## bare tungsten(110), reaction SiH3(NSi2H6) → SiH2(NSi2H6)* + H* at a full inhibitor layer of aniline (bound by aniline → C6H6N* + ½ H2; 2.0 per nm²), 1.48 nm² cell, gas at 10 Pa
transition-state theory on optB88-vdW//r²SCAN+rVV10 results
remark: not checked against measurements; from a constrained structure, not a true saddle; other bonds change too; with estimated vibrations
log10 of the reverse rate constant in s⁻¹ (250 °C): 11.5

## bare platinum(111), reaction Mo(C6H6)2 → C12H11Mo* + H* (by C-H scission), 1.07 nm² cell, gas at 10 Pa
transition-state theory on rev-vdW-DF2//r²SCAN+rVV10 results
remark: this method missed its lab check on sticking probabilities; crowded by its periodic images; its electronic state is in doubt
log10 of the reverse rate constant in s⁻¹ (250 °C): 4.6
log10 of the reaction probability per collision (250 °C): 0.0

## a-SiO₂ with an OH site density of 4.1 sites/nm², reaction O-H* + SiH(NMe2)3 → O-SiH(NMe2)2* + HNMe2 (SiH(NMe2)3 = tris(dimethylamino)silane) at a full inhibitor layer of (dimethylamino)trimethylsilane (bound by SiMe3(NMe2) + H* → SiC3H9* + C2H7N; 2.8 per nm²), less one molecule per cell,, 1.45 nm² cell, gas at 10 Pa
transition-state theory on r²SCAN+rVV10 results
remark: not checked against measurements; a higher saddle may lie on the way; an unconfirmed saddle; one patch of a glass that a learned potential made; the by-product is still bonded; the slab has a lower form; with estimated vibrations
log10 of the reverse rate constant in s⁻¹ (250 °C): 7.4

## amorphous MoO₃ with 4.1 OH/nm² (model of the native oxide on Mo), reaction [C2H5O]* + MoCl5 → Cl* + [C2H5O]MoCl4 at a full inhibitor layer of ethanol (bound by EtOH + OH* → C2H5O* + H2O; 3.4 per nm²), 1.46 nm² cell, gas at 10 Pa
transition-state theory on rev-vdW-DF2//r²SCAN+rVV10 results
remark: not checked against measurements; from a constrained structure, not a true saddle; in the adsorbed product the ligand only bridges to the surface; one patch of a glass that a learned potential made; the products lie above the transition state; with estimated vibrations
log10 of the reverse rate constant in s⁻¹ (400 °C): 11.1

## bare TiN(100) slab, reaction RuCp2 → C10H9Ru* + H* (by C-H scission, on the surface's metal atoms; RuCp2 = bis(cyclopentadienyl)ruthenium) at a full inhibitor layer of bis(dimethylamino)dimethylsilane (bound by SiMe2(NMe2)2 → SiC4H12N* + C2H6N*; 1.1 per nm²), 1.78 nm² cell, gas at 10 Pa
transition-state theory on r²SCAN+rVV10 results
remark: not checked against measurements; with estimated vibrations
log10 of the reverse rate constant in s⁻¹ (250 °C): 2.4
log10 of the reaction probability per collision (250 °C): -14.4

## amorphous-like RuO₂ layer on Ru(0001) with 3.8 surface OH per nm² (modelling Ru's native oxide), reaction HfCl4 → HfCl3* + Cl*, 1.57 nm² cell, gas at 10 Pa
transition-state theory on r²SCAN+rVV10 results
remark: this method missed its lab check on sticking probabilities; a structure isn't fully relaxed; from a constrained structure, not a true saddle; one patch of a glass that a learned potential made; with estimated vibrations
log10 of the reverse rate constant in s⁻¹ (250 °C): 7.1

## bare copper(111), reaction MoCl5 → MoCl4* + Cl* at a full inhibitor layer of acetic acid (bound by AcOH → C2H3O2* + ½ H2; 6.7 per nm²), 1.48 nm² cell, gas at 10 Pa
transition-state theory on rev-vdW-DF2//r²SCAN+rVV10 results
remark: not checked against measurements; the inhibitors move aside, over an unknown barrier; with estimated vibrations
log10 of the reverse rate constant in s⁻¹ (400 °C): 4.0

## wurtzite CoO(0001) with 5.7 bridging OH per nm² (a model of native cobalt oxide), reaction MoCl5 → MoCl4* + Cl* at a full inhibitor layer of acetylacetone (enol) (bound by Hacac + OH* → C5H7O2* + H2O; 2.8 per nm²), 1.40 nm² cell, gas at 10 Pa
transition-state theory on optB88-vdW//r²SCAN+rVV10 results
remark: not checked against measurements; a higher saddle may lie on the way; from a constrained structure, not a true saddle; its electronic state is in doubt; other bonds change too; this method nearly closes the oxide's gap; with estimated vibrations
log10 of the reverse rate constant in s⁻¹ (400 °C): 8.9

## a-HfO₂ with an OH site density of 6.7 sites/nm², reaction O-H* + HfCp(NMe2)3 → O-Hf(C5H5)(NMe2)2* + HNMe2 (HfCp(NMe2)3 = (cyclopentadienyl)tris(dimethylamido)hafnium) at a full inhibitor layer of CF3COOH (bound by CF3COOH + OH* → C2O2F3* + H2O; 4.2 per nm²), 1.19 nm² cell, gas at 10 Pa
transition-state theory on HSE06-D3(BJ)//r²SCAN+rVV10 results
remark: not checked against measurements; a surface atom is drawn up, over an unknown barrier; an unconfirmed saddle; one patch of a glass that a learned potential made; with estimated vibrations
log10 of the reverse rate constant in s⁻¹ (250 °C): 5.1

## hydroxylated wurtzite ZnO(0001) (5.6 bridging OH/nm²), reaction Hf(NMe2)4 → Hf(NMe2)3* + NMe2* (with further changes of bonds; Hf(NMe2)4 = tetrakis(dimethylamido)hafnium), 1.08 nm² cell, gas at 10 Pa
transition-state theory on optB88-vdW//r²SCAN+rVV10 results
remark: r2SCAN+rVV10 missed its lab check on sticking probabilities; crowded by its periodic images; other bonds change too; the polar slab has an unscreened field; the saddle may be that of another motion; with estimated vibrations
log10 of the reverse rate constant in s⁻¹ (250 °C): 2.4

## AlN(0001) with θ(NH₂) = 0.75 and θ(NH₃) = 0.25 per top-layer Al atom, reaction N-H* + SiMe2(NMe2)2 → N-SiMe2(NMe2)* + HNMe2 (SiMe2(NMe2)2 = bis(dimethylamino)dimethylsilane), 1.00 nm² cell, gas at 10 Pa
transition-state theory on optB88-vdW//r²SCAN+rVV10 results
remark: r2SCAN+rVV10 missed its lab check on sticking probabilities; includes a surface proton's move; the polar slab has an unscreened field
log10 of the reverse rate constant in s⁻¹ (250 °C): -5.7

## a-Al₂O₃ with an OH site density of 7.2 sites/nm², reaction [C2H5O]* + Mo(NtBu)2(NMe2)2 → NMe2* + [C2H5O]Mo(NtBu)2(NMe2) (Mo(NtBu)2(NMe2)2 = bis(tert-butylimido)bis(dimethylamido)molybdenum) at a full inhibitor layer of ethanol (bound by EtOH + OH* → C2H5O* + H2O; 5.4 per nm²), 1.11 nm² cell, gas at 10 Pa
transition-state theory on rev-vdW-DF2//r²SCAN+rVV10 results
remark: not checked against measurements; from a constrained structure, not a true saddle; in the adsorbed product the ligand only bridges to the surface; one patch of a glass that a learned potential made; the constraint may raise the top; the products lie above the transition state; the slab has a lower form; with estimated vibrations
log10 of the reverse rate constant in s⁻¹ (250 °C): 9.2